amorphous InGaZnO4 of low density (4.75 g/cm³), Ga atom (bonded to 4 O; 3.91 Å from the defect) at an O vacancy holding one H (charge +1; as H on metal; the missing O was bonded to 3 In; nearest metals In at 2.2 Å, In at 2.2 Å, In at 3.0 Å, Zn at 3.2 Å and In at 3.7 Å)
functional: HSE06 on r²SCAN geometries
remark: such values missed their lab check; a learned potential made the glass
⁷¹Ga NMR quadrupolar coupling parameter C_Q: 19.7 MHz

Al(iPr-amd)(C₂H₅)₂(ads) on CoAl(110) (Al/Co surface plane), iPr-amd: N,N'-diisopropylacetamidinate
functional: optB88-vdW//rev-vdW-DF2
remark: the same calculation in rev-vdW-DF2 missed its lab check on binding energies; some starts fell apart, so it may be short-lived
harmonic ΔG_ads at 200 °C, 10 Pa: 0.20 eV
harmonic ΔG_ads at 300 °C, 10 Pa: 0.55 eV
harmonic ΔG_ads at 400 °C, 10 Pa: 0.90 eV

Ir(211) with adsorbed BF₃
functional: detailed balance with unit sticking on r²SCAN+rVV10//rev-vdW-DF2
remark: the same calculation in rev-vdW-DF2 missed its lab check on binding energies
log10(k_des/s⁻¹) at 200 °C: 11.1
log10(k_des/s⁻¹) at 300 °C: 11.6
log10(k_des/s⁻¹) at 400 °C: 11.9

gaseous IrI4, name: iridium tetraiodide
functional: r²SCAN-D4//ωB97X-D3(BJ)
remark: not checked against measurements; a ground state's spin is unsure
adiabatic EA: 3.69 eV